crystal & case & method & remark & result \\
\hline
a free-standing (110) film of 8 cation layers cut from polar orthorhombic (Pca21) ZrO2 & polar axis c, with 1 × (O added as a peroxide) on each face per 37 Å² cell & r2SCAN+rVV10 & not checked against measurements & diagonal component of the surface stress tensor along the 5.08 Å cell edge (tension positive) -3.03 N/m; surface stress perpendicular to the 5.08 Å cell edge (tensile positive) 1.58 N/m; shear surface stress abs(f12) (axis 1 along the 5.08 Å lattice vector) 0.02 N/m \\
gas-phase dissociation Nb(NtBu)Br3⁺ → Nb(NtBu)Br2⁺ + Br & - & ωB97M-V//ωB97X-D3(BJ) & not checked against measurements & fragmentation energy at 0 K 2.08 eV \\
zinc blende GaAs & N(i) defect, charge +1, atom: As with 1 N at 1.90 Å and 3 Ga at 2.45 to 2.64 Å, 1.9 Å from the defect & PBEsol ΔSCF on r2SCAN geometries & such values missed their lab check; one k-point can split like atoms by about 0.3 eV & EB(As 3d) − EB(As 3d, perfect crystal) 0.91 eV \\
amorphous In-Ga-Zn oxide (In:Ga:Zn = 4:2:3) & O atom (bonded to 1 In, 2 Ga and 1 Zn; 3.41 Å from the defect) at an O vacancy (charge +2; the missing O was bonded to 3 In; nearest metals In at 2.3 Å, In at 2.4 Å, In at 2.7 Å, Ga at 3.0 Å and Zn at 3.1 Å) & DFT-r2SCAN & such values missed their lab check; a learned potential made the glass; includes a lasting rearrangement of the glass & ¹⁷O C_Q -1.41 MHz; EFG asymmetry parameter η 0.82 \\
pristine (100) surface of TiN & reaction SiMe3Cl → C3H8ClSi* + H* (by C-H scission, with the H going to the surface's N; SiMe3Cl = chlorotrimethylsilane), simulation cell cross-section 1.16 nm² & r2SCAN+rVV10 & its electronic state is in doubt & Bader atomic charge of the Ti atom taking part in the reaction, at the transition state 1.86 e; Bader atomic charge of the N atom taking part in the reaction, at the transition state -1.74 e; Bader atomic charge of the C atom taking part in the reaction, at the transition state -1.20 e; Bader atomic charge of the H atom taking part in the reaction, at the transition state 0.34 e \\
bare tungsten(110) & reaction [S]* + Mo(CO)6 → [S]Mo(CO)5* + CO at a full inhibitor layer of benzenethiol (bound by PhSH → C6H5* + S* + ½ H2; 2.0 per nm²), lateral cell area 1.48 nm², under 10 Pa of gas & transition-state theory on r2SCAN+rVV10 & not checked against measurements; from a constrained structure, not a true saddle; with estimated vibrations & base-10 logarithm of the per-site net rate in s⁻¹ at 150 °C, assuming no competing reactions 1.8; base-10 logarithm of the per-site net rate in s⁻¹ at 250 °C, assuming no competing reactions -0.4; base-10 logarithm of the per-site net rate in s⁻¹ at 350 °C, assuming no competing reactions -0.2 \\
P21/c ZrO2 with 6.25% of the cations replaced by Nd, charge-balanced by O vacancies at 1.56% site concentration & epitaxially strained to the (111) plane of the polar phase at 0% biaxial strain, in its own lowest-energy orientation, single Zr30Nd2O63 SQS & DFT-PBEsol & not checked against measurements & mean static k value at fixed strain 22.8; static εzz at fixed strain, z along the film normal, the long axis at about 55° and the twofold axis at about 55° to z, and z within the obtuse angle 24.3; average high-frequency dielectric constant ε∞ 5.49; lowest eigenvalue of the clamped static dielectric tensor 20.8; intermediate principal clamped static permittivity ε^S 22.4; highest principal component of the static clamped-strain permittivity 25.0 \\
gas-phase oxidative addition Ru(dmbd)(CO)2 + H2 → RuH2(dmbd)(CO)2 & dmbd: 2,3-dimethylbutadiene & r2SCAN-D4//ωB97X-D3(BJ) & the same calculation in ωB97M-V missed its lab check on transition metals' reaction enthalpies; a species has a lower, rearranged form; the path may end in a higher isomer of the product & H(products) − H(reactants) at 298 K -51.2 kJ/mol \\
α-cristobalite SiO2(101) surface with 4.9 single silanols/nm² & etch step (*O)2(*S)SiF + HF(g) + HF(g) → (*O)2SiF2 + *SH + HF(g) (HF breaking the Si-S back bond, with a second HF as the proton's relay; S in place of one of the site's O neighbours), supercell cross-section 1.63 nm² & HSE06-D3(BJ)//r2SCAN+rVV10 & not checked against measurements & total adsorption energy of the two co-adsorbed reactants (negative for exothermic adsorption) -1.08 eV; net energy change from isolated reactants to isolated products 0.00 eV; energy change on forming the adsorbed products from the separated reactants -0.22 eV; desorption energy of the gas-phase product 0.23 eV \\
gaseous Ta(NtBu)H & name: (tert-butylimido)hydridotantalum & ωB97X-D3(BJ) & a ground state's spin is unsure; lacks the spin-orbit correction & d(Ta–N) 1.734 Å; distance between the central Ta atom and a coordinating H atom 1.790 Å; ∠H–Ta–N 104 ° \\
polar dissociation of an isolated AlH2(NCO) molecule to AlH(NCO)⁺ and H⁻ by electron impact & - & B2GP-PLYP-D3(BJ)//ωB97X-D3(BJ) & not checked against measurements & thermodynamic energy threshold E_thr at 0 K 10.27 eV \\
gaseous YBr2(NH2) & name: amidodibromoyttrium & ωB97X-D3(BJ) & - & vibrational zero-point energy 0.705 eV; lowest harmonic frequency 49 1/cm; highest harmonic frequency ω_max 3628 1/cm \\